crystal  space group  system  theory  remark  result
Al2SbAs  P-4m2, No. 115  substitutional lithium impurity at the aluminum site, alloy with an ordered atomic arrangement  r²SCAN+rVV10  -  net atomic charge of Li from Bader analysis, defect charge state -1 0.85 e; net atomic charge of Li from Bader analysis, defect charge state -2 0.85 e
Al7BN8  Cm, No. 8  lithium at an interstitial site, alloy with an ordered atomic arrangement  DFT (r2SCAN)  this charge state isn't settled  net atomic charge of Li from Bader analysis, defect charge state -1 0.85 e